First-principles data

PBEsol on HSE06 geometries predicts that the S–S complex (SO–SO) in beta-gallium(III) oxide (C2/m, #12) (charge +1, spin 1/2, on the O site with 3 Ga at a mean 1.91 Å and the O site with 3 Ga at a mean 1.91 Å, about Ci symmetry, nucleus: O with 3 Ga at 1.84 to 1.93 Å, 3.15 Å from the atom with the most spin, mean of 2 alike) (remark: this charge is never the stable one) has a ¹⁷O isotropic hyperfine coupling constant of -23.0 MHz, an A_dip(¹⁷O) (A∥ = A_iso + 2A_dip) of -4.72 MHz, an e²qQ/h for ¹⁷O of 6.75 MHz and a ∫(ρ↑ − ρ↓) dV over the atom's Voronoi cell of 0.034 electrons.
DD-r2SCAN gives the C–Ti complex (CSi–TiSi) in β-silicon nitride (net spin moment: 0 μB for charge 0, 1 μB for charge -1, metastable defect configuration for charge 0) an acceptor ionization energy (0/−) of 3.45 eV and an E_CBM - E(0/−) of 3.50 eV.
rev-vdW-DF2 predicts that the SiCl3CH3* fragmentation step giving CH3* + SiCl3* on a CoSi2(110) slab with an Co/Si mixed termination (remark: not checked against measurements) has a reaction energy with each species adsorbed separately of -0.44 eV.
ωB97M-V/C-PCM//B3LYP-D4 predicts that the aqueous cleavage of the Si-C bond of Si(OH)3-C6H5 (a cluster model of a low-k film, as made or after a plasma) by F⁻ (3 further explicit waters, etchant at 1 mol/L, associative path) (remark: this method missed its lab check) has a free energy of the pre-reaction complex with respect to the isolated reactants at 25 °C of 8.6 kJ/mol, a Gibbs energy of activation Δ‡G for TS1 measured from the isolated reactants (formation of the Si-F bond, 25 °C) of 46.9 kJ/mol, a ΔG_IM relative to the sum of the isolated reactants (adduct intermediate, T = 25 °C) of 29.7 kJ/mol, a free energy of the second transition state (Si–C bond breaking, 2 hydrogen transfers) with respect to the isolated reactants at 25 °C of 127.8 kJ/mol and a Gibbs free energy of the product complex relative to the separated reactants at 25 °C of -65.9 kJ/mol.
HSE06 on r2SCAN geometries gives an In atom (neighbours O at 2.01, 2.01, 2.05 and 2.08 Å; nearest metal In at 3.06 Å; 2.52 Å from the defect) at an O vacancy (charge +2; the missing O was bonded to 4 In; nearest metals In at 2.4 Å, In at 2.5 Å, In at 2.5 Å, In at 2.7 Å and Zn at 3.5 Å) in non-crystalline In-Zn oxide of metal composition In:Zn = 2:1 (remark: such values missed their lab check, which had only other elements; a learned potential made the glass) a ¹¹⁵In NMR quadrupolar coupling parameter C_Q of 274 MHz and a η_Q of 0.20.
DFT (r2SCAN) gives Mn substituting for Cu at the Σ5 (310)[001] symmetric tilt grain boundary in fcc Cu (one Mn atom per 0.20 nm² of boundary, pulled along its normal at 0 K with the lateral lattice held, 40-site bicrystal 3.6 Å across at its narrowest with boundaries 12 Å apart, strain counted from the clean bicrystal's length) a d(Cu–Cu) of the most-stretched pair at the stress maximum of 2.94 angstrom, a largest inscribed-sphere radius at maximum stress, to the nearest nucleus of 2.2 angstrom and a maximum sideways shift between adjacent atoms at the stress peak of 0.1 angstrom.
rev-vdW-DF2//r2SCAN+rVV10 gives CF4 adsorbed on bare InP(110) (coverage 0.68 per nm², intact) (remark: the same calculation in r2SCAN+rVV10 missed its lab check) an adsorption energy, defined as E(adsorbate/surface) − E(surface) − E(free adsorbate) of -0.16 eV.
DFT (r2SCAN) predicts that an O atom (bonded to 3 In and 1 Ga at 1.95 to 2.24 Å) in non-crystalline In–Ga–Zn oxide with [In]:[Ga]:[Zn] = 3:1:1 (non-defective cell, melt-quench realization 6) (remark: such values missed their lab check; a learned potential made the glass) has a nuclear quadrupole coupling constant C_Q of ¹⁷O of -1.78 MHz and a η_Q of 0.69.